First-principles data

Nd6NiGe2S14 (space group P3, No. 143)
functional: PBE
formation energy: -1.8 eV per atom

GeSi3O8 (space group Fmm2)
functional: PBE+D3(BJ)
remark: doubtful: it includes the strain energy of another functional's geometry
formation energy: -2.3 eV per atom

ordered Sb2Se0.75S0.25 (space group P3m1, No. 156)
functional: PBEsol+D3
remark: doubtful: it includes the strain energy of another functional's geometry
formation energy: -0.1 eV per atom

Cs2AuInI6 (space group Pmn21)
functional: LDA
remark: doubtful: it includes the strain energy of another functional's geometry
formation energy: -1.1 eV per atom

NbVWO8 (space group Cm, No. 8)
functional: r2SCAN
remark: doubtful: it includes the strain energy of another functional's geometry
formation energy: -2.5 eV per atom

ordered GaP0.5As0.25Sb0.25 (space group Cm, No. 8)
functional: PET-OMAD-S (machine-learned potential)
formation energy: -0.3 eV per atom

MnPtNi6 (space group P4/mmm, No. 123)
functional: revTPSS
remark: doubtful: it includes the strain energy of another functional's geometry
formation energy: -0.1 eV per atom

SnGe6Pb (space group P3m1, No. 156)
functional: PBEsol
formation energy: 0.1 eV per atom